At the r2SCAN+rVV10 level, SrSnGeSe4 in Cc shows a formation enthalpy of -0.95 eV per atom. According to r²SCAN, Li5Pd4Zn2Ga7 in P-3m1 has a cell volume per atom of 14.1 Å3/atom. At the r2SCAN+rVV10 level, platinum triiodide in C2/c shows a cell volume per atom of 33.2 Å3/atom. According to r²SCAN, Be2TiO4 in P21212 (remark: without LO-TO splitting) has a top zone-centre optical mode of 987 cm-1. At the r2SCAN+rVV10 level, CsCuZrSe3 in Cmcm shows a static relative permittivity of 78.2. At the r²SCAN level, RbRh2P2 in I4/mmm shows a cell volume per atom of 21.1 Å3/atom. At the rev-vdW-DF2 level, thallium antimony ditelluride in R-3m shows a magnetic moment per atom of 0.00 μB per atom. According to r2SCAN+rVV10, Ac2OsIrI in P-6m2 (remark: the magnetic order is undecided) has a magnetic moment per atom of 0.00 μB per atom. According to r2SCAN, of the electrons alone, at long wavelengths, Ca2TiO4 in P21/c has an optical index n of 2.137 and a birefringence of 0.055. According to r2SCAN+rVV10, CsGeSe3 in C2/c has a magnetic moment per atom of 0.00 μB per atom. According to BEEF-vdW, Ca3N in P-3m1 has a density of 1.98 g/cm³ and an electronic DOS g(EF) of 0.50 per eV per atom. At the PBEsol level, Cs4PbF6 in R-3c shows a formation enthalpy of -2.58 eV per atom. According to r²SCAN, Sm2Bi2Si3O12 in I213 (remark: without LO-TO splitting) has a top zone-centre optical mode of 986 cm-1. According to r²SCAN, SrPd2Tl3 in P6/mmm has a formation enthalpy of -0.28 eV per atom. At the Boltzmann equation in PET-MAD, on a structure that the potential relaxed and DFT didn't level, lanthanum orthoantimonate in C2/c (temperature: 300) shows an average κL at 300 K (MLIP, BTE) of 5.45 W/m-K, a largest principal value of the lattice thermal conductivity tensor at 300 K (machine learning interatomic potential, phonon BTE) of 7.35 W/m-K, a smallest principal value of the MLIP-based BTE lattice thermal conductivity tensor at 300 K of 4.28 W/m-K, a κL,max/κL,min at 300 K (MLIP, BTE) of 1.72, an average isotopically pure lattice thermal conductivity at 300 K (BTE, machine-learning potential) of 5.46 W/m-K and an average phonon linewidth as a percentage of frequency at 300 K from a BTE calculation with a machine learning potential (MLP) of 2.0 %. According to r2SCAN+rVV10, SrCdSbP in P4/nmm has a planar-surface αs of 53 %, a −ε′/ε″ (633 nm) of 0.00 and a reflectance at 633 nm of 30 %. According to r2SCAN+rVV10, ordered Ta0.5Nb0.5NBr in Pmm2 has a formation enthalpy of -1.18 eV per atom. At the r²SCAN level, cuprite-type disilver oxide shows a calculated bandgap of 0.24 eV. In the lab, it shows a band gap of 1.2 eV. At the r2SCAN+rVV10 level, TlPd2Se3 in P-3m1 shows a formation enthalpy of -0.45 eV per atom. According to r2SCAN+rVV10, aluminium arsenite in R-3 has a formation enthalpy of -2.34 eV per atom. At the r²SCAN level, CaClF3 in Amm2 shows a formation enthalpy of -2.61 eV per atom. At the r²SCAN level, SrBi2Al2O7 in I4/mmm shows a density of 7.93 g/cm³, a formation energy with respect to competing phases of 73 meV per atom and a cohesive energy of the solid of 5.20 eV per atom. At the r²SCAN level, Tl3Se2 in R-3m shows a logarithmic average phonon frequency ω_log in r2SCAN of 6.0 meV, a defect-free London length λL with the r2SCAN functional of 74 nm, a ξ_clean (r²SCAN) of 177 nm, a superconducting gap variation over the Fermi surface (r2SCAN) of 54 % and an electron–phonon coupling constant times mean square phonon energy in r2SCAN of 53 meV². According to r²SCAN, TiNb2 in P-3m1 has a ρph(300 K) along the best-conducting direction (r2SCAN) of 40.75 μΩ cm, a resistivity ratio of the least conductive to the most conductive direction at the r2SCAN level of 1.62, a ρph(77 K) from Ziman's formula with r2SCAN of 9.19 μΩ cm, a temperature coefficient of the phonon-limited resistivity at 300 K in r2SCAN of 0.357 % per K, a τ_Drude (300 K, r2SCAN) of 3.2 fs and an intraband plasma energy at the r2SCAN level of 5.27 eV. At the DD-r2SCANH with spin-orbit coupling level, AgScS2 in P-3m1 shows a calculated bandgap of 1.87 eV. At the r2SCAN+rVV10, from the Fermi surface level, Y8Ru4N3 in P4/mmm shows a mean free-carrier plasma frequency ωpl of 4.02 eV. At the r²SCAN level, ThHg in Pm-3m shows a magnetic moment per atom of 0.00 μB per atom. According to r²SCAN, rock-salt scandium monoantimonide in Fm-3m has a ρph(300 K) along the best-conducting direction (r2SCAN) of 16.80 μΩ cm, a resistivity ratio of the least conductive to the most conductive direction at the r2SCAN level of 1, a ρph(77 K) from Ziman's resistivity formula of 2.22 μΩ cm, a temperature coefficient of the phonon-limited resistivity at 300 K in r2SCAN of 0.373 % per K, a τ_Drude (300 K, r2SCAN) of 42.0 fs and an intraband plasma energy at the r2SCAN level of 2.63 eV. According to r2SCAN+D4, Bi(TeO3)F in P21/c has a density of 7.25 g/cm³ and a formation energy with respect to competing phases of 16 meV per atom. According to r²SCAN, Li2ZnIn2 in P4/m has a planar-surface αs of 17 %, a −ε′/ε″ (250 nm) of 2.30, a reflectance at 250 nm of 75 %, a daylight transmittance at a film thickness of 10 nm of 18 % and a reflectance difference between polarizations at 250 nm of 4 points. According to r2SCAN+rVV10, ordered Na0.5Li0.5BeF3 in C2/c has a static relative permittivity of 5.5. At the r2SCAN+rVV10 level, TiNbB2F2 in P3m1 shows a width of the photon-energy range with indefinite permittivity of 0.48 eV, a CIELAB chroma of 12, a L* colour parameter of 75, a CIELAB red–green component of -5, a CIELAB yellow-blue coordinate b* of 11 and a minimum plasma energy over polarizations of 0.24 eV.